First-principles data

In₅AlN₃As₃ (Cm), neutral indium vacancy (site 2 of 5), simulation box of 36 atoms
functional: HISS
density of states within about 0.4 eV of the Fermi level: 0.134 states/eV per atom

Ca₂IrInN (P4/mmm), substitutional platinum on the iridium site, 1 in every 6 substituted
functional: r2SCAN
density of states within about 0.4 eV of the Fermi level: 0.446 states/eV per atom

Ti₄Co₃IrGe₄ (Pm)
functional: PBEsol
density of states within about 0.4 eV of the Fermi level: 0.760 states/eV per atom
energy of mixing from TiIrGe and TiCoGe in the Pnma structure: 5.239 meV/atom

LaIrCoO₆ (P312)
functional: optB88-vdW
density of states within about 0.4 eV of the Fermi level: 0.645 states/eV per atom
spin polarisation near the Fermi level: -7.85 %
largest spin moment on one atom: 0.901 μB

La₂GaTe (Cmcm), substitutional cadmium on the gallium site, 1 in every 8 substituted
functional: PBEsol
density of states within about 0.4 eV of the Fermi level: 0.848 states/eV per atom

BaZn₃Ga₄ (P4/mmm), substitutional germanium on the gallium site, 1 in every 16 substituted
functional: HSE12s
density of states within about 0.4 eV of the Fermi level: 0.309 states/eV per atom

damiaoite (PtIn₂), substitutional copper on the indium site, 1 in every 16 substituted
functional: r2SCAN
density of states within about 0.4 eV of the Fermi level: 0.380 states/eV per atom

η-Ti₄Ni₂O
functional: LDA
density of states within about 0.4 eV of the Fermi level: 1.107 states/eV per atom
largest spin moment on one atom: 0.000 μB

Zr₆FeSb₂ (P31m), substitutional scandium on the zirconium site (14-fold site), 1 in every 18 substituted
functional: HSE06
density of states within about 0.4 eV of the Fermi level: 0.626 states/eV per atom

ScZrPd₄Ga₂ (P6̄m2), neutral scandium-on-zirconium antisite defect, simulation box of 32 atoms
functional: r2SCAN+SOC
density of states within about 0.4 eV of the Fermi level: 0.542 states/eV per atom

Sc₃Zn₄Si₂ (P31m)
functional: HSE06
density of states within about 0.4 eV of the Fermi level: 0.292 states/eV per atom

GdAu2Si2 (P4/nmm), neutral Si-on-Au antisite (4-fold site), 30-atom cell
functional: PBEsol
density of states within about 0.4 eV of the Fermi level: 0.941 states/eV per atom
spin polarisation near the Fermi level: -70.08 %
net spin moment of the cell: 41.72 μB
largest spin moment on one atom: 6.954 μB

Mn₃Pt (Pm3̄m), substitutional cobalt on the manganese site, 1 in every 24 substituted
functional: PBEsol
remark: doubtful
density of states within about 0.4 eV of the Fermi level: 0.881 states/eV per atom
spin polarisation near the Fermi level: 1.23 %
largest spin moment on one atom: 2.667 μB

CoNi₇ (Fm3̄m), neutral nickel vacancy (next to 2 Co and 10 Ni), simulation box of 32 atoms
functional: PBEsol
density of states within about 0.4 eV of the Fermi level: 1.427 states/eV per atom
spin polarisation near the Fermi level: -69.08 %
net spin moment of the cell: 24.48 μB
largest spin moment on one atom: 1.801 μB

Hf4BC3 (Pm-3m), neutral Hf vacancy (next to 2 B and 4 C), 32-atom cell
functional: r2SCAN
density of states within about 0.4 eV of the Fermi level: 0.309 states/eV per atom

La₂Zn₆Ge₃ (P6̄2m), substitutional aluminum on the zinc site (7-fold site), 1 in every 18 substituted
functional: HSE06
density of states within about 0.4 eV of the Fermi level: 0.164 states/eV per atom

VRuRhZn (F4̄3m)
functional: optB86b-vdW
density of states within about 0.4 eV of the Fermi level: 0.537 states/eV per atom

ZrPt₆Ag (P4/mmm), substitutional zinc on the platinum site (next to 4 Ag and 8 Pt), Zn doping level: 4.17%
functional: HSE06
density of states within about 0.4 eV of the Fermi level: 0.544 states/eV per atom

VW₂Ge₃Si₃ (I4mm)
functional: HSE06
density of states within about 0.4 eV of the Fermi level: 0.221 states/eV per atom

MoPt6Ni5 (Cmmm), neutral Pt-on-Ni antisite (site 3 of 3), 36-atom cell
functional: r2SCAN+rVV10
density of states within about 0.4 eV of the Fermi level: 0.925 states/eV per atom
spin polarisation near the Fermi level: -40.30 %
net spin moment of the cell: 12.04 μB
largest spin moment on one atom: 0.880 μB

Ti₂In₅ (P4/mbm)
functional: v2-sregTM
density of states within about 0.4 eV of the Fermi level: 0.671 states/eV per atom

La₄Al₃InO₄ (I4mm)
functional: N12
density of states within about 0.4 eV of the Fermi level: 0.456 states/eV per atom
energy of mixing from LaInO and LaAlO in the P4/nmm structure: 5.840 meV/atom

Y₂Pt₃AuAl₄ (P4̄m2), substitutional nickel on the platinum site (4-fold site), 1 in every 12 substituted
functional: r2SCAN
density of states within about 0.4 eV of the Fermi level: 0.564 states/eV per atom

Mg₂Rh₃In (P4/mmm)
functional: WC
density of states within about 0.4 eV of the Fermi level: 0.508 states/eV per atom

CrNi₁₄Cu (P4/mmm), neutral boron interstitial defect, simulation box of 32 atoms
functional: PBEsol
density of states within about 0.4 eV of the Fermi level: 1.474 states/eV per atom
spin polarisation near the Fermi level: -24.41 %
net spin moment of the cell: 11.4 μB
largest spin moment on one atom: 0.910 μB

Fe5Pt3 (Cmmm), neutral Fe-on-Pt antisite (next to 8 Fe and 4 Pt), 32-atom cell
functional: LDA
density of states within about 0.4 eV of the Fermi level: 1.052 states/eV per atom
spin polarisation near the Fermi level: -49.81 %
net spin moment of the cell: 62.47 μB
largest spin moment on one atom: 2.807 μB

B2 PdAl (Pm3̄m), substitutional tantalum on the palladium site, 1 in every 16 substituted
functional: optB86b-vdW
density of states within about 0.4 eV of the Fermi level: 0.362 states/eV per atom

BaCaPtAl (R3m)
functional: r2SCAN+D3(BJ)-ATM+SOC
density of states within about 0.4 eV of the Fermi level: 0.850 states/eV per atom

PdTeSe (P21/m), neutral Se vacancy, 48-atom cell
functional: HSE03
density of states within about 0.4 eV of the Fermi level: 0.367 states/eV per atom

niobium hemicarbide (Pnma), substitutional vanadium on the niobium site (site 2 of 2), 1 in every 16 substituted
functional: HSE06
density of states within about 0.4 eV of the Fermi level: 0.236 states/eV per atom

Ba₂PtZn₂ (C2/m), substitutional nickel on the platinum site, 1 in every 6 substituted
functional: r2SCAN
density of states within about 0.4 eV of the Fermi level: 0.636 states/eV per atom

Mg11YCu (C2/m), neutral Y-on-Cu antisite, 52-atom cell
functional: PBEsol
density of states within about 0.4 eV of the Fermi level: 0.492 states/eV per atom